Computed values

SCAN gives LuGaO3 in Cm (remark: doubtful) a harmonic mean of the directional hole effective masses of 5.280 m_0.

LDA gives GeSSe in P3m1 an elastic constant C$_{44}$ of 12.61 GPa.

SevenNet-0 (machine-learned potential) gives BiAl3O6 in R3, No. 146 an arithmetic mean of the Voigt and Reuss shear moduli of 83.92 GPa, a VRH-averaged elastic modulus E of 214.2 GPa, an elastic constant C$_{11}$ of 318.1 GPa, an elastic constant C$_{12}$ of 129.6 GPa, an elastic constant C$_{13}$ of 75.26 GPa and an elastic constant C$_{33}$ of 257.5 GPa.

PBE+D3(BJ) gives Ti2Pt3Se10 in P-3m1 (-1.2% biaxial strain in the (0001) plane) a V/N of 20.4 Å3/atom.

r²SCAN predicts that hafnium germanate in P$\bar{4}$2$_{1}$m has a heat of formation of -2.70 eV atom⁻¹.

PET-OMat-S (machine-learned potential) predicts that ordered AlP$_{0.375}$As$_{0.625}$ in Pm ([001] axis strained uniaxially by -2.4%) has a V/N of 22.2 Å3/atom.

optB88-vdW predicts that WSeTe in P$\bar{6}$m2 has a V/N of 23.8 Å3/atom.

SevenNet-l3i5 (machine-learned potential) predicts that GaInBN$_{3}$ in P3m1 (remark: without LO-TO splitting) has a highest phonon wavenumber at q = 0 (without LO–TO splitting) of 1130 cm⁻¹.

GGA-PBEsol predicts that MgHf$_{2}$O$_{5}$ in Cmcm ([001] axis strained uniaxially by +0.75%) has a first-shell Mg bond distance (max.) of 2.277 Å and a mean ε$_{trans}$ of -0.153 %.

r²SCAN gives Mo4SeTe7 in P3m1 (remark: doubtful: it includes the strain energy of another functional's geometry) a heat of formation of -0.36 eV atom⁻¹.

PET-OMAD-S (machine-learned potential) predicts that HfTiN in Pmn2$_{1}$ has a heat of formation of -1.41 eV atom⁻¹.

GGA-PBE gives Mg$_{6}$Zn$_{2}$AlN in P4/mmm a heat of formation of 0.20 eV atom⁻¹.

PBE+U predicts that ordered Mg$_{0.6}$Zn$_{0.4}$O in R$\bar{3}$m has a harmonic mean of the directional hole effective masses of 1.327 m_0.

GGA-PBEsol predicts that MoW2S9 in Cmmm has a heat of formation of -0.08 eV atom⁻¹.

PET-OMAD-S (machine-learned potential) predicts that ZrMoN$_{2}$ in P$\bar{6}$m2 ([1$\bar{1}$00] axis strained uniaxially by +0.5%) has a V/N of 10.7 Å3/atom.

SCAN gives InSn in Pm$\bar{3}$m an average DOS within approximately ±0.2 eV of the Fermi level of 0.487 states/eV per atom and an average v$_{F}$ of 13.82 10⁵ m/s.